amorphous phase of In-Ga-Zn-O with 2:1:1 cation stoichiometry, O atom (bonded to 1 In, 1 Ga and 1 Zn; 2.55 Å from the defect) at an O vacancy holding one H (charge -1; as H on metal; the missing O was bonded to 1 In and 2 Ga; nearest metals Ga at 1.9 Å, Ga at 2.0 Å, In at 2.3 Å, In at 3.0 Å and Zn at 3.5 Å) by HSE06 on r2SCAN geometries (remark: such values missed their lab check; a learned potential made the glass; it may ionize in a larger cell; metals trap two of the electrons, and in HSE06 such forms are almost never as stable as charge +1) → ¹⁷O NMR quadrupolar coupling parameter C_Q 4.58 MHz
cubic niobium nitride (NbN) in Fm-3m, under a constant hydrostatic pressure of 8 GPa, in tension along [111], other stresses relaxed, stress and strain counted from the hydrostatic state by r²SCAN (remark: in r2SCAN the structure is unstable, or nearly so, even before it's strained) → transverse strain perpendicular to the loading direction and to [1-10] at 55% tensile strain -9.9 %, transverse strain perpendicular to the loading direction and to [1-10] at 57.5% tensile strain -10.0 %, transverse strain perpendicular to the loading direction and to [1-10] at 60% tensile strain -10.2 %
reaction Al(N(CH3)2)(Me-amd)* → Al(N(CH3)2)* + Me-amd* on Al/Cu-terminated η2-CuAl(001) (axes b < c < a), Me-amd: N,N'-dimethylacetamidinate by rev-vdW-DF2 (remark: this method puts whole depositions too far uphill) → energy change of the surface reaction, each species adsorbed on its own -0.25 eV
amorphous indium gallium oxide with an atomic In:Ga ratio of 3:1, O atom (bonded to 3 In and 1 Ga; 2.93 Å from the defect) at interstitial H (charge -1; as a hydroxyl; nearest metals In at 2.4 Å, In at 2.6 Å, In at 2.8 Å, In at 2.8 Å and In at 3.5 Å) by r²SCAN (remark: such values missed their lab check; a learned potential made the glass; it may ionize in a larger cell; metals trap two of the electrons, and in HSE06 such forms are almost never as stable as charge +1; includes a lasting rearrangement of the glass; the sign means little, as η is near 1) → ¹⁷O NMR quadrupolar coupling parameter C_Q -3.07 MHz, quadrupole asymmetry parameter η 0.97
rhombohedral barium titanate, P at an interstitial site by r²SCAN (remark: this charge state isn't settled) → shortest P–O bond length, q = +5 1.52 angstrom, shortest P–O bond length, q = +3 1.54 angstrom, shortest P–O bond length, q = +2 1.56 angstrom, shortest P–O bond length, q = -1 1.59 angstrom
gaseous P(SiH3)2, name: bis(silyl)phosphorus by binary-encounter-Bethe (BEB) theory on G0W0 levels//ωB97X-D3(BJ) (remark: not checked against measurements) → total electron ionization cross section at 10 eV 0.0758 Å², total electron ionization cross section at 12 eV 0.828 Å², total electron ionization cross section at 15 eV 2.94 Å², total electron ionization cross section at 20 eV 6.49 Å², total electron ionization cross section at 30 eV 11.0 Å², total electron ionization cross section at 50 eV 13.4 Å²
interstitial F in amorphous In-Ga-Zn oxide (In:Ga:Zn = 2:2:1), mean over 4 sites with 3 In around the defect's anion by HSE06 (remark: a learned potential made the glass; not checked against measurements; a lower hop is often missed; one hop doesn't show how mobile it is) → lowest single-hop migration barrier of F, charge -1 0.78 eV
4H-silicon carbide, Mg-on-Si substitution next to antisite C on the Si sublattice, 4H polytype, charge -2, C1 symmetry, local vibrational mode: the highest of 4, mostly of atoms other than the defect's C, in a phonon gap by r²SCAN (remark: its lab check passed, but had no case like this) → harmonic wavenumber 708 cm⁻¹, harmonic vibrational wavenumber after ¹²C → ¹³C isotopic substitution of the defect's C 706 cm⁻¹, harmonic frequency with one ¹²C atom 1.66 Å from the defect's C replaced by ¹³C 697 cm⁻¹
fluorinated wurtzite ZnO(10-10), with 11.9 F per nm², F atom (bonded to 2 Zn of the surface) of reacted F2 (split into 2 × F (on Zn)), coverage 0.75 per nm² by r2SCAN ΔSCF on r2SCAN+rVV10 geometries (remark: its lab check passed, but had no case like this; the surface is metastable, as it has a lower form; other products may be lower) → F 1s core ionization energy (relative to the vacuum level of the surface with no adsorbate, calibrated using one experimental peak) 691.44 eV
ferroelectric LiNbO3 in R3c, Ba on Nb's site, in the growth that favours it most, with chemical potentials relative to the elements of -6.04 eV for Ba and -7.72 eV for Nb by r2SCAN with HSE06 band edges (remark: not converged with the cell's size; not checked against measurements) → defect formation energy at the valence band maximum (q = -3) 12.52 eV, defect formation energy at mid-gap 4.98 eV
amorphous indium zinc oxide with an atomic In:Zn ratio of 5:1, O atom (neighbours In at 2.08 Å (which has 6 O), In at 2.09 Å (5 O), Zn at 2.15 Å (5 O), Zn at 2.36 Å (5 O)), defect-free, quenched sample 3, 1 eV broadening, energy scale calibrated to ZnO's measured peak by r2SCAN with a full core hole (remark: not checked against measurements; a learned potential made the glass) → O K-edge absorption cross section at the 1st of 4 peaks 0.86 Mb, O K-edge absorption cross section at the 2nd of 4 peaks 0.89 Mb, O K-edge NEXAFS cross section at the 3rd of 4 maxima 0.75 Mb, O K-edge NEXAFS peak height (absolute cross section, 4th of 4 peaks) 0.42 Mb
atomic H adsorbed on Si-terminated CoSi2(111) precovered with 2.7 Me-amd per nm², 1.49 nm² cell, Me-amd: N,N'-dimethylacetamidinate by rev-vdW-DF2 (remark: this method missed its lab check on clean surfaces; the layer rearranges into a lower form than its reference) → energy of formation from H2(g) -0.30 eV
clean Rh(111), ordered monolayer of the carboxylic acid C12H24O3 (R-COOH → RCOO* + ½ H2, R = 11-hydroxyundecyl), 4.6 molecules per nm², 2 per cell by rev-vdW-DF2 (remark: this kind of calculation missed its lab check; such changes were mostly too negative) → ΔΦ -2.20 eV
Si(001) surface with a 2×1 surface unit cell and Br termination, neutral Al atom on Si's site, 2.36 nm² cell by rev-vdW-DF2//r2SCAN+rVV10 (remark: r2SCAN+rVV10 missed its lab check) → segregation energy from the ninth to the sixth atomic layer, negative if favourable -0.02 eV, energy of segregation from the ninth to the first atomic layer, with the Br of that site evolved as ½ Br2 gas, negative when favourable 1.02 eV
α-cristobalite SiO2(101) slab with single (Q3) silanols at a coverage of 4.9 nm⁻², surface O atom (bonded to Si, and to Ge of the adsorbate; 0.3 Å below the adsorbate-free surface's top heavy atom) beside the adsorbed product of the step O-GeCl3* + Sb(SiMe3)3 → O-GeCl2(Sb(SiMe3)2)* + SiMe3Cl (earlier: GeCl4 binds at O-H and loses Cl as HCl), coverage 0.61 per nm² by HSE06 ΔSCF on r2SCAN+rVV10 geometries (remark: its lab check passed, but had no case like this; the product may have lower forms; less sure, as electrons probably drifted into a level that the hole pulls down) → O 1s core ionization energy (relative to the vacuum level of the surface with no adsorbate, calibrated using one experimental peak) 537.28 eV, ΔBE(O 1s) vs. the substrate peak -0.67 eV
Si(110) surface with each topmost Si atom bonded to one H atom, etch step H2O2(g) → H2O (near the surface, with no covalent bond to it) + O (on the site's own Si and its neighbour Si), with the surface's Si-Si (the named bond) parted (the first reaction of H2O2 near the Si-Si chain bond of (*Si)(*SiH)2SiH), 1.25 nm² cell by transition-state theory on r2SCAN+rVV10 (remark: this method missed its lab check on barriers; another bond may react more easily) → decadic logarithm of the barrier-crossing frequency per vacant site in s⁻¹ from the gas at 1 Torr and 25 °C -7.2, decadic logarithm of the barrier-crossing frequency per vacant site in s⁻¹ from the gas at 1 Torr and 250 °C -2.6, decadic logarithm of the barrier-crossing frequency per vacant site in s⁻¹ from the gas at 1 Torr and 600 °C 0.0, log₁₀ of the surface reaction rate constant k (s⁻¹) from the adsorbed state at 25 °C -0.8, log₁₀ of the surface reaction rate constant k (s⁻¹) from the adsorbed state at 250 °C 4.7